Simulation summary

PBEsol+DMFT predicts that SrRuFeB2 (I-4m2) has a largest persistent d-electron local moment in the paramagnet of 1.155 μB, a largest unscreened (instantaneous) d-shell local moment of 1.962 μB and a m*/m_band of 2.728.
PBEsol+DMFT gives TiTaCoAl5 (P4/mmm) (remark: not the ground state) a largest persistent d-electron local moment in the paramagnet of 0.950 μB, a largest unscreened (instantaneous) d-shell local moment of 1.677 μB and a m*/m_band of 1.620.